DFT results

Within DFT-PBEsol, S at the Sb position (next to 4 Ga) in Ga3Al2P3Sb2 (space group R3m) (1-in-8 replacement) is found to have a substitutional energy of -0.5 eV.
Within r2SCAN-L, W2SSeTe2 (space group P3m1) is found to have a calculated largest eigenvalue gap in the neighborhood of the Fermi level of 0.300 eV and a calculated occupied-unoccupied gap of 0.300 eV.
Within hybrid DFT (HSE06), Ti5Mo3 (space group Pmm2) is found to have an electronic density of states near the Fermi level (within about 0.4 eV) of 0.944 states/eV per atom.
A neutral Ca-on-Pd antisite (site 3 of 3) in Ca6Pd5Ag (space group Cmmm) (36-atom cell) was studied in DFT (r2SCAN), where its electronic density of states near the Fermi level (within about 0.4 eV) equals 0.353 states/eV per atom.
Within HSE06+D3, a sheet of Sb2S3 (space group P21/c) (4 layers) is found to have a calculated electronic band gap of 2.5 eV. Measurements on bulk Sb2S3 (Pnma) find a band gap of 1.7 eV (0 K).
The (010) facet of TaWN2 (space group Cmc2_1) (d_slab = 8.7 Å) was studied in DFT (r2SCAN), where its calculated electronic band gap equals 0.0 eV.
Ba2LuScAu2Te6 (space group C2/m) was studied in DFT (LDA) (remark: doubtful: the gap is so narrow that the bands may be inverted), where its reciprocal of the direction-averaged inverse hole effective mass equals 0.224 m_0.
Co3Ga2Al2 (space group R-3m) was studied in DFT-PBEsol, where its E_f equals -0.4 eV per atom.
Within PET-OMat-S (machine-learned potential), NiOsAl4B4 (space group P4/m) is found to have a Hill shear modulus of 119.0 GPa, an isotropic Young's modulus in the Voigt–Reuss–Hill (VRH) scheme of 298.8 GPa, a highest Γ-point phonon frequency of the simulation cell of 817.0 1/cm, a mixing energy relative to NiAl2B2 and OsAl2B2 in the P4/mbm structure of 2.464 meV/atom, an isotropic Poisson ratio (VRH) of 0.255 and a vL (polycrystal) of 7.448 km s⁻¹.
Within hybrid DFT (HSE06), a (11-20) film of Fe6Co (about 10 Å thick ({321} on the underlying cubic axes)) is found to have an E_vac − EF of 4.0 eV.
Bi at the vanadium position in trirutile Ta2VO6 (1-in-4 replacement) was studied in r2SCAN+rVV10 (remark: not the ground state; doubtful: the moment doesn't fit the electron count, so bands are partly filled on this k-mesh), where its cell spin magnetic moment equals 8.63 Bohr magnetons and its maximum local spin moment equals 2.238 Bohr magnetons.
N at the O position (2-fold site) in alpha-UH2O4 (1-in-24 replacement) was studied in DFT (r2SCAN), where its calculated largest eigenvalue gap in the neighborhood of the Fermi level equals 1.274 eV and its calculated occupied-unoccupied gap equals 0.856 eV.
The (110) surface of AuAgSb (space group F-43m) (4.5 Å film) was studied in optB88-vdW (remark: doubtful), where its E_vac − EF equals 4.9 eV.
The (001) facet of NaCl-type neptunium arsenide (d_slab = 11.4 Å) was studied in DFT (r2SCAN), where its surface energy γ equals 0.7 J m⁻².
The (100) facet of La5FeAg2 (space group Pbam) (d_slab = 9.1 Å) was studied in HISS (remark: doubtful: it includes the strain energy of another functional's geometry), where its surface energy γ equals 0.6 J m⁻².
Within hybrid DFT (HSE06), SrGeH6 (space group R-3m) is found to have a calculated electronic band gap of 1.5 eV.